DFT results

[PBEsol on HSE06 geometries] monoclinic HfO2, O self-interstitial next to a Si-on-Hf substitution (O_i–Si_Hf), charge -1, spin 1/2, about C1 symmetry, nucleus: Hf with 7 O at 2.04 to 2.27 Å, 2.14 Å from the atom with the most spin (remark: this charge is never the stable one; the isotropic part lacks core polarization): isotropic hyperfine coupling constant of ¹⁷⁷Hf = -6.13 MHz, ¹⁷⁷Hf anisotropic hyperfine parameter b (A∥ = a + 2b) = -0.38 MHz
[DD-PBE0 on HSE06 geometries] HfZrO4 (space group #7), Hf vacancy defect (Vac_Hf), polar orthorhombic phase, Hf and Zr in alternate (001) planes, charge -3, spin 1/2, about C1 symmetry, nucleus: Hf with 7 O at 2.02 to 2.24 Å, 2.11 Å from the atom with the most spin (remark: this charge is never the stable one; the isotropic part lacks core polarization): isotropic hyperfine coupling constant of ¹⁷⁷Hf = -20.4 MHz, ¹⁷⁷Hf anisotropic hyperfine parameter b (A∥ = a + 2b) = 1.08 MHz